Calculated properties

Crystal, Space group, Theory, Result
BiLaF6, No. 38, DFT-r2SCAN, B 67.7 GPa
La3U2O10, P1, r2SCAN+U, total ms (with SOC) 0.92 μB per formula unit
NpBa2Na3O6, No. 12, DFT-r2SCAN, effective valence band density of states (300 K) 7.6e+20 per cm³; energy separation to the next valence band of the same spin 0.53 eV; energy distance to the opposite-spin VBM 2.05 eV
Ag2Al2GeO6, C2/m, r2SCAN + spin-orbit coupling, spin splitting ΔEVB 0.00 meV; valence-band spin-splitting constant 0.00 eV Å; spin splitting ΔCB 0.00 meV; linear spin-splitting coefficient of the conduction band 0.00 eV Å